Calculated properties

In2GaPBi2 (F222) by DFT-PBEsol => electronic density of states near the Fermi level (within about 0.4 eV) 0.135 states/eV per atom
intermetallic Ir8Rh(100) (I4/mmm), 4.1 Å film by DFT (r2SCAN) => workfunction 4.80 eV
ordered Mg0.5Zn0.5Se (Pmc21), Se-site As (site 2 of 2), 1 in 16 by mBEEF (remark: doubtful: it includes the strain energy of another functional's geometry) => substitution energy E_sub 2.61 eV
zinc telluride (ZnTe) (P6422), Zn-site Mg, 1 in 12 by DFT-PBEsol => calculated widest band gap in the vicinity of the Fermi level 0.524 eV, calculated occupied-unoccupied gap 0.524 eV [experiment: undoped ZnTe (sphalerite, F-43m): band gap 2.2 eV]
rhombohedral Sb (R-3m), Mg substituting for Sb, 1 in 32 by DFT (r2SCAN) => substitution energy E_sub -0.15 eV
intermetallic NbPt8 (I4/mmm), neutral vacant Pt site (next to 1 Nb and 11 Pt), 27-atom cell by DFT (r2SCAN) => avg. 1NN radial relaxation around the defect (+ outward, − inward) -0.049 Å, maximum atomic displacement in the host lattice 0.081 Å
intermetallic ZrAuAl2 (Cmcm) by DFT-PBEsol => electronic density of states near the Fermi level (within about 0.2 eV) 0.644 states/eV per atom, isotropic shear modulus μ (Hill approximation) 52.47 GPa, Young's modulus (Voigt–Reuss–Hill average) 138.8 GPa, ν (Hill average) 0.323, longitudinal sound velocity v_l (polycrystalline) 4.973 km/s, transverse wave speed c_T in a polycrystalline solid 2.543 km/s
CsHg2GaSe4 (I222), (100) surface, 13.3 Å film by DFT (r2SCAN) => conduction band minimum below the vacuum level 3.42 eV